Simulation summary

With DFT-HSE06, we obtain for MgPt4Ga3 in R-3m (at 8 GPa) a density of states within about 0.2 eV of the Fermi level of 0.200 states/eV per atom.
With DFT-PBEsol, we obtain for RuSi in Fm-3m a density of states within about 0.2 eV of the Fermi level of 0.392 states/eV per atom and an energy relative to the P4/nmm structure of 515.3 meV/atom.
Calculations on B2 PdIn (+3% biaxial strain in the (111) plane) with vdW-DF-cx yield a density of states within about 0.2 eV of the Fermi level of 0.371 states/eV per atom and a mean in-plane stress, positive in tension of 5.432 GPa.
With DFT-r2SCAN, we obtain for ScZr2Au3Al3 in Amm2 (-1% biaxial strain in the (001) plane) a density of states within about 0.2 eV of the Fermi level of 0.353 states/eV per atom, an energy relative to the unstrained cell of 2.558 meV/atom and a mean in-plane stress, positive in tension of -2.318 GPa.
Calculations on PtWS4 in C2/m with DFT-r2SCAN yield a density of states within about 0.2 eV of the Fermi level of 0.440 states/eV per atom.
With DFT (LDA), we obtain for MgYPd in P6_3/mmc a density of states within about 0.2 eV of the Fermi level of 0.740 states/eV per atom.
Calculations on FeCo3 in P6_3/mmc with DFT-HSE06 yield a density of states within about 0.2 eV of the Fermi level of 0.268 states/eV per atom, a spin polarisation near the Fermi level of -9.31 % and a largest spin moment on one atom of 3.269 μB.
Calculations on Fe2CrMn in Fm-3m with PBEsol+SOC (remark: doubtful) yield a density of states within about 0.2 eV of the Fermi level of 1.047 states/eV per atom, a largest spin moment on one atom of 2.465 μB and a largest orbital moment on one atom, in size of 0.044 μB.
With rev-vdW-DF2, we obtain for HfTaSnS6 in P3m1 (on the lattice of HfTaSnSe6) a density of states within about 0.2 eV of the Fermi level of 0.310 states/eV per atom.
Calculations on NbAgSi2 in P4/nmm with OFR2 yield a density of states within about 0.2 eV of the Fermi level of 0.240 states/eV per atom.
With MS-B86bl, we obtain for β-USi2 (+3% biaxial strain in the (10-10) plane, other dimensions held) a density of states within about 0.2 eV of the Fermi level of 1.655 states/eV per atom, a mean Fermi velocity of 1.774 10⁵ m/s, a spin polarisation near the Fermi level of 53.01 %, a largest spin moment on one atom of 1.771 μB, an energy relative to the unstrained cell of 24.37 meV/atom and a mean in-plane stress, positive in tension of 6.981 GPa.
With DFT-HSE06, we obtain for Au2CuSnTe4 in I-42m a density of states within about 0.2 eV of the Fermi level of 0.413 states/eV per atom, a shear modulus (Hill average) of 15.52 GPa, a Young's modulus (Hill average) of 42.41 GPa, an elastic constant C11 of 64.18 GPa, an elastic constant C12 of 45.03 GPa and an elastic constant C13 of 47.81 GPa.